DFT results

orthorhombic Cr3O5(100) slab (Cmcm); r2SCAN meta-GGA; surface formation energy: 1.1 J/m²
G-phase Zr6Pd16Si7(110) slab; r2SCAN meta-GGA; surface formation energy: 1.8 J/m²
ScHf (P-6m2), (10-10) surface; r2SCAN meta-GGA; surface formation energy: 1.6 J/m²
anti-Ruddlesden–Popper Ca4As2O(110) slab; r2SCAN meta-GGA; surface formation energy: 0.8 J/m²